Q: What does r²SCAN give for TaNb2Mo3Al2 [C2]?
A: The formation energy per atom is -0.26 eV per atom.

Task: estimate the MACE-MPA-0 (machine-learned potential) result for SrErAu2Ga2 [P-3m1].
Answer: formation energy per atom -0.75 eV per atom

Q: What does LDA give for TiMoSSe3 [P3m1] (remark: without LO-TO splitting)?
A: The highest Γ-point phonon frequency is 386 cm^-1.

Q: What does PET-MAD-S 1.6 (machine-learned potential) give for In3BP4 [Amm2]?
A: The softest optical mode frequency at q = 0 (negative if unstable) is 53.05 cm^-1.